GaP (F-43m) with Be on 3.12% of the Ga sites (7.7×10²⁰ cm⁻³), periodic array of neutral dopants, at the undoped r2SCAN lattice, no spin-orbit coupling | TASK on r2SCAN geometries (remark: not checked against measurements) | E_VBM − EF: 0.225 eV | EC − EF: 2.589 eV
bare NiSi(010), in the setting Pnma, whose b is the shortest axis, N atom (bonded to 2 H and C, and to Si of the surface) of intact adsorbed MeNH2, coverage 0.89 per nm² | r2SCAN ΔSCF on r2SCAN+rVV10 geometries (remark: its lab check passed, but had no case like this; the thin slab distorts; the surface is metastable, as it has a lower form) | binding energy of the N 1s photoemission line (zero at the Fermi level, calibrated using one measured line): 401.06 eV